Computed values

Compound; Case; Theory; Remark; Result
the reaction CHNH2* → NH2* + CH* on Si-terminated IrSi(011) (axes b < a < c); -; harmonic transition-state theory on rev-vdW-DF2; this method missed its lab check on barriers; "200 °C forward rate constant, log10(k/s⁻¹) 8.4; 300 °C forward rate constant, log10(k/s⁻¹) 9.3; 400 °C forward rate constant, log10(k/s⁻¹) 9.9; log10 k_b (s⁻¹ per site, unit coverages) at 300 °C 7.7"
decomposition of chemisorbed or physisorbed CH3CHC to surface-bound CH3CC and H on Al/Co-terminated CoAl(110); -; harmonic transition-state theory on r2SCAN+rVV10//rev-vdW-DF2; "the same calculation in rev-vdW-DF2 missed its lab check on barriers; the slab's lower magnetic state isn't used"; "200 °C forward rate constant, log10(k/s⁻¹) 6.8; 300 °C forward rate constant, log10(k/s⁻¹) 8.0; 400 °C forward rate constant, log10(k/s⁻¹) 8.9; log10 k_b (s⁻¹ per site, unit coverages) at 300 °C 4.2"
the reaction Mo((CH3)3CN)2(N(CH3)2)2* → Mo((CH3)3CN)2(CH3NCH2)(N(CH3)2)* + H* on Mo(111); -; harmonic transition-state theory on r2SCAN+rVV10//rev-vdW-DF2; the same calculation in rev-vdW-DF2 missed its lab check on barriers; "200 °C forward rate constant, log10(k/s⁻¹) 12.3; 300 °C forward rate constant, log10(k/s⁻¹) 12.4; 400 °C forward rate constant, log10(k/s⁻¹) 12.5; log10 k_b (s⁻¹ per site, unit coverages) at 300 °C 3.0; log10 of the reactive sticking coefficient at 300 °C 0.0"
decomposition of chemisorbed or physisorbed CH2CC to surface-bound CHCC and H on Co/Si-terminated CoSi(100); -; harmonic transition-state theory on optB88-vdW//rev-vdW-DF2; the same calculation in rev-vdW-DF2 missed its lab check on barriers; "200 °C forward rate constant, log10(k/s⁻¹) 4.5; 300 °C forward rate constant, log10(k/s⁻¹) 5.9; 400 °C forward rate constant, log10(k/s⁻¹) 6.8; log10 k_b (s⁻¹ per site, unit coverages) at 300 °C 7.2"
the reaction CH2NC* + O* → CHNC* + OH* on Ni(111); -; harmonic transition-state theory on r2SCAN+rVV10//rev-vdW-DF2; the same calculation in rev-vdW-DF2 missed its lab check on barriers; "common logarithm of the rate constant of the forward reaction in s⁻¹ per site, at 200 °C and unit coverages 0.4; common logarithm of the rate constant of the forward reaction in s⁻¹ per site, at 300 °C and unit coverages 2.5; common logarithm of the rate constant of the forward reaction in s⁻¹ per site, at 400 °C and unit coverages 3.9; log10 k_b (s⁻¹ per site, unit coverages) at 300 °C 3.3"
the reaction CH3NC(CH3)N* → CH3NC(CH2)N* + H* on Al-terminated RuAl(100); -; harmonic transition-state theory on RPBE//rev-vdW-DF2; the program warned about an electronic state; "200 °C forward rate constant, log10(k/s⁻¹) -2.8; 300 °C forward rate constant, log10(k/s⁻¹) -0.3; 400 °C forward rate constant, log10(k/s⁻¹) 1.6"
H atom transfer from adsorbed HN(CH3)2 to the Si-terminated CoSi2(111) surface, leaving N(CH3)2*; -; harmonic transition-state theory on RPBE//rev-vdW-DF2; -; "200 °C forward rate constant, log10(k/s⁻¹) 5.2; 300 °C forward rate constant, log10(k/s⁻¹) 6.7; 400 °C forward rate constant, log10(k/s⁻¹) 7.8; log10 k_b (s⁻¹ per site, unit coverages) at 300 °C 7.7; log10 of the reactive sticking coefficient at 300 °C -7.0"
Ta(NH)F4* → TaF4* + NH* on TaN(10-11) (ε phase, N-term.); -; harmonic transition-state theory on RPBE//rev-vdW-DF2; -; "200 °C forward rate constant, log10(k/s⁻¹) 5.7; 300 °C forward rate constant, log10(k/s⁻¹) 7.0; 400 °C forward rate constant, log10(k/s⁻¹) 8.0; log10 k_b (s⁻¹ per site, unit coverages) at 300 °C 2.9"
dissociation step *SiHCH3 → *CH3 + *SiH on the (111) facet of NiSi terminated by both Ni and Si; -; harmonic transition-state theory on r2SCAN+rVV10//rev-vdW-DF2; the same calculation in rev-vdW-DF2 missed its lab check on barriers; "200 °C forward rate constant, log10(k/s⁻¹) 3.2; 300 °C forward rate constant, log10(k/s⁻¹) 4.8; 400 °C forward rate constant, log10(k/s⁻¹) 5.9; log10 k_b (s⁻¹ per site, unit coverages) at 300 °C -5.2"
H-transfer step from adsorbed Rh(CH2CHCH2)3 to the Rh(211) surface, Rh(CH2CHCH2)3* → Rh(CH2CHCH2)2(CH2CHCH)* + H*; -; harmonic transition-state theory on rev-vdW-DF2; "this method missed its lab check on barriers; it probably has a faster way to split"; "200 °C forward rate constant, log10(k/s⁻¹) 8.8; 300 °C forward rate constant, log10(k/s⁻¹) 9.5; 400 °C forward rate constant, log10(k/s⁻¹) 10.0; log10 k_b (s⁻¹ per site, unit coverages) at 300 °C 3.6; log10 of the reactive sticking coefficient at 300 °C 0.0"
reaction of Ni(tmeda)Cl2* with Al(C2H5)2* to form Ni(tmeda)Cl* and Al(C2H5)2Cl* on Al/Ni-terminated NiAl(110); tmeda: tetramethylethylenediamine; harmonic transition-state theory on r2SCAN+rVV10//rev-vdW-DF2; "the same calculation in rev-vdW-DF2 missed its lab check on barriers; further bonds break past the saddle"; "common logarithm of the rate constant of the forward reaction in s⁻¹ per site, at 200 °C and unit coverages 9.1; common logarithm of the rate constant of the forward reaction in s⁻¹ per site, at 300 °C and unit coverages 9.6; common logarithm of the rate constant of the forward reaction in s⁻¹ per site, at 400 °C and unit coverages 9.9; log10 k_b (s⁻¹ per site, unit coverages) at 300 °C 4.1"
dissociation step *Ru(PF3)5 → *Ru(PF3)4 + *PF3 on O/Ru(0001) with 7.5 O atoms per nm² already on the surface; 1.59 nm² cell; harmonic transition-state theory on r2SCAN+rVV10//rev-vdW-DF2; the same calculation in rev-vdW-DF2 missed its lab check on clean surfaces' barriers; "200 °C forward rate constant, log10(k/s⁻¹) 2.8; 300 °C forward rate constant, log10(k/s⁻¹) 4.5; 400 °C forward rate constant, log10(k/s⁻¹) 5.7; log10(s_r) at 300 °C, with s_r the reactive sticking coefficient without blocking by the layer -5.5"